{"formula": "selenium (Se)", "sg": "P41", "xc": "r2SCAN+rVV10", "magnetization M [μB/atom]": 0.00}
{"formula": "Sr2RuIO6", "sg": "P21/c", "xc": "DFT (r2SCAN)", "crystal density [g/cc]": 5.67, "energy relative to competing phases [meV/atom]": 128, "cohesive energy of the solid [eV atom⁻¹]": 4.57}
{"formula": "Li4Mn3Cr(PO4)4", "sg": "Pm", "xc": "hybrid DFT (HSE06)", "computed smallest valence-to-conduction band separation at the same k-point [eV]": 3.75, "crystal density [g/cc]": 3.44, "energy relative to competing phases [meV/atom]": 9}
{"formula": "Rb8PbGe3S12", "sg": "Cm", "xc": "r2SCAN+rVV10", "formation energy from the elements [eV atom⁻¹]": -1.06}
{"formula": "CsCuGeS4", "sg": "P42/mnm", "case": "(001) surface", "xc": "DFT (r2SCAN)", "surface formation energy [J m-2]": 0.15}
{"formula": "BeSiO3", "sg": "C2/m", "xc": "DFT (r2SCAN)", "magnetization M [μB/atom]": 0.00}
{"formula": "Cr2W2O9", "sg": "C2/c", "xc": "hybrid DFT (HSE06)", "computed energy band gap [eV]": 1.53}
{"formula": "B2 CoGa", "sg": "Pm-3m", "xc": "DFT (r2SCAN)", "maximum atomic magnetic moment μ_max [μ_B]": 0.72, "Js [T]": 0.00, "abs(P(EF)) [%]": 0.00, "energetic preference for ferromagnetism over the lowest-lying alternative ordering [meV per magnetic atom]": -39}
{"formula": "Ni2MoO5", "sg": "P-1", "xc": "r2SCAN+U", "crystal density [g/cc]": 5.82, "energy relative to competing phases [meV/atom]": 45}
{"formula": "Sr4CoN3", "sg": "P21/c", "xc": "DFT (r2SCAN)", "formation energy from the elements [eV atom⁻¹]": -0.67}
{"formula": "CuNbO4", "sg": "I4/mcm", "xc": "DFT (r2SCAN)", "computed smallest valence-to-conduction band separation at the same k-point [eV]": 0.67}
{"formula": "Li2Mn4GaGe", "sg": "P4/mmm", "xc": "DFT (r2SCAN)", "magnetization M [μB/atom]": 0.00}